DFT results

a Mg2C3(100) slab (C2/m, No. 12) (4.7 Å thin film) was studied in DFT (r2SCAN), where its calculated minimum direct band gap equals 2.083 eV. a Th2N2S(11-20) slab (P-3m1, No. 164) (4.0 Å thin film) was studied in hybrid DFT (HSE06), where its E_vac − E_VBM equals 4.44 eV. a SrRu2SiP(100) slab (I4mm, No. 107) (6.2 Å thin film) was studied in BEEF-vdW, where its mean density of states in a window of roughly ±0.2 eV centred on E_F equals 0.740 states/eV per atom. Within DFT (LDA), N substituting for S in Ba3SSe2 (P-3m1) (1 in 4) is found to have a total spin magnetic moment of the cell of 1 μB and a highest spin moment of any atom of 0.809 μB. a Fe4PtNi(110) slab (Pmmm, No. 47) (4.2 Å thin film) was studied in PBEsol+DMFT, where its largest screened d-shell local moment in the paramagnetic phase equals 2.633 μB and its largest instantaneous d-shell magnetic moment equals 2.832 μB. Within DFT (r2SCAN), a La2AgSn2(100) slab (P4/mbm, No. 127) (11.4 Å thin film) is found to have a mean density of states in a window of roughly ±0.2 eV centred on E_F of 0.670 states/eV per atom. Within MS1, Hf on the Ti site (14-fold site) in Ti6BSb2 (P-62m, No. 189) (1 in every 18 substituted) is found to have a mean density of states in a window of roughly ±0.4 eV centred on E_F of 0.590 states/eV per atom. A neutral Sb-on-Ga antisite in GaAl5Sb6 (R3, No. 146) (48-atom supercell, referenced to the pure elements) was studied in PET-OMAD-S+D3(BJ) (machine-learned potential), where its defect formation energy equals 1.11 eV. Within rev-vdW-DF2, the (101) surface of Sc2HfRu3 (P4/mmm) (9.1 Å film) is found to have an electron work function of 3.85 eV. Within HISS, a (110) film of MgSc2Ir (film thickness ~9 Å, plane indexed on the ordered lattice, Rh replacing the outermost Ir atoms) is found to have a calculated electronic band gap of 0.00 eV. A neutral Cd vacancy (site 5 of 5) in MgCd5Se2Te4 (P3m1) (36-atom cell) was studied in DFT (PBEsol) (remark: doubtful: the moment doesn't fit the electron count, so bands are partly filled on this k-mesh), where its total spin magnetic moment of the cell equals 1.109 μB and its highest spin moment of any atom equals 0.135 μB. Within r²SCAN+SOC, the (110) surface of TaWMo2 (P4/mmm) (4.5 Å film) is found to have an electron work function of 4.53 eV. Within hybrid DFT (HSE06), Hg on the Zn site in Ca3Ni2Zn2Sb4 (P-3m1, No. 164) (1 in every 6 substituted) is found to have a substitutional energy of 0.59 eV. a Ru4Pt(10-10) slab (P6_3/mmc, No. 194) (9.4 Å thin film) was studied in DFT (LDA), where its calculated electronic band gap equals 0.00 eV. C on the N site (next to 4 Al) in Sc2Al3N5 (Imm2, No. 44) (1 in every 25 substituted) was studied in r²SCAN+rVV10, where its total spin magnetic moment of the cell equals 1 μB and its highest spin moment of any atom equals 0.444 μB. Within PET-OMat-S (machine-learned potential), Mg8Pt2Bi3 (Cmmm) is found to have a lowest Γ-point phonon frequency excluding acoustic modes (imaginary reported as negative) of 46.45 cm^-1. Br on the I site (2-fold site) in Cd3SbClI2 (Pm, No. 6) (1 in every 8 substituted) was studied in r²SCAN+D4, where its calculated maximum bandgap in the neighbourhood of the Fermi energy equals 1.005 eV and its calculated occupied-unoccupied gap equals 1.005 eV. a ScInSe2(11-20) slab (R3m, No. 160) (5.7 Å thin film) was studied in r²SCAN+SOC, where its CBM depth below vacuum equals 3.77 eV. a Ca3Sn(10-11) slab (P6_3/m, No. 176) (12.4 Å thin film) was studied in vdW-DF3-opt1, where its mean density of states in a window of roughly ±0.2 eV centred on E_F equals 0.634 states/eV per atom. Within DFT (r2SCAN), a CoAsS(010) slab (Pmn2_1, No. 31) (13.6 Å thin film) is found to have a specific surface energy of 1.87 J m⁻². Within LAK, a neutral vacancy on the N sublattice (next to 1 B) in AlBN2 (P3m1, No. 156) (36-atom supercell, referenced to the pure elements) (remark: doubtful: it includes the strain energy of another functional's geometry) is found to have a defect formation energy of 5.06 eV. Cr on the Ta site in Ta3Sn (Pm-3n, No. 223) (1 in every 24 substituted) was studied in MS-PBEl (remark: doubtful: it includes the strain energy of another functional's geometry), where its substitutional energy equals 0.73 eV. an InBiTe2(11-20) slab (R3m, No. 160) (11.0 Å thin film) was studied in r²SCAN+SOC, where its CBM depth below vacuum equals 4.21 eV. LaIrGe2Si (I4mm, No. 107) was studied in r²SCAN+D3(BJ), where its mean density of states in a window of roughly ±0.4 eV centred on E_F equals 0.298 states/eV per atom. A neutral O interstitial defect in AgNiTe2 (R-3m, No. 166) (28-atom supercell) was studied in hybrid DFT (HSE06), where its mean density of states in a window of roughly ±0.4 eV centred on E_F equals 0.426 states/eV per atom. Within vdW-DF3-opt1, the (010) surface of Sr2MgPt2Sn3 (Cm) (11.1 Å film) (remark: doubtful: it includes the strain energy of another functional's geometry) is found to have a specific surface energy of 1.05 J m⁻². Within DFT (PBEsol), a (10-10) film of TaCrGe (film thickness ~12 Å, plane indexed on the ordered lattice, W replacing the outermost Ta atoms) is found to have an electron work function of 4.66 eV. The neutral F self-interstitial in Hg3S2F2 (I2_13, No. 199) (28-atom supercell) was studied in HISS, where its calculated maximum bandgap in the neighbourhood of the Fermi energy equals 2.718 eV, its calculated occupied-unoccupied gap equals 2.718 eV, its total spin magnetic moment of the cell equals 1 μB and its highest spin moment of any atom equals 0.414 μB. Se on the Te site (site 5 of 7) in MgCd5ZnTe7 (R3m, No. 160) (1 in every 21 substituted) was studied in vdW-DF-C09 (remark: doubtful: it includes the strain energy of another functional's geometry), where its substitutional energy equals -0.55 eV. Hg4STe3 (P-4m2) was studied in AM05 (remark: doubtful: it includes the strain energy of another functional's geometry), where its formation enthalpy equals -0.13 eV atom⁻¹. Within DFT (r2SCAN), Ni on the vanadium site in wolframite-type InVO4 (1 in every 4 substituted) is found to have a unit-cell edge length a of 4.715 Å, a cell length b of 5.591 Å, a cell length c of 4.970 Å, a ⟨d_NN⟩ (dopant site, 6-fold coordination) of 1.862 Å and a lattice volume change on a per-atom basis of -0.690 %. Within DFT (r2SCAN), Pt on the Cu site in TiNiCuZn (F-43m, No. 216) (1 in every 8 substituted) is found to have a mean density of states in a window of roughly ±0.4 eV centred on E_F of 0.627 states/eV per atom.